Task: estimate the DFT-r2SCAN result for Au at the Σ5 symmetric tilt grain boundary on the (210) plane with [001] tilt axis in fcc Cu (most energetically favourable site, 1 impurity atom per 0.86 nm²).
Answer: shortest Au-Cu distance from the solute 2.66 Å, Bader charge of the Au solute -0.52 e and Voronoi volume of the Au solute 14.2 Å³